Simulation summary

With r2SCAN meta-GGA, we obtain for YPd3Ga2 (P63/mmc) a formation energy of -0.85 eV/atom. Calculations on K3Au3Sb2 (R-3m, rhombohedral) with HSE06 hybrid DFT yield a calculated least direct gap of 1.41 eV and a calculated band gap with spin-orbit coupling of 1.10 eV. With r²SCAN+rVV10, we obtain for Cu3GaTe4 (Pmn21, orthorhombic) a volume of 25.6 Å³/atom. With the RPA on the spins' coupling (on r²SCAN+U's orbitals), we obtain for RbCuMnSe2 (I-4m2, tetragonal) a lead of parallel spins by the RPA of -75 meV per magnetic atom and a coupling across one anion by the RPA of -18.9 meV.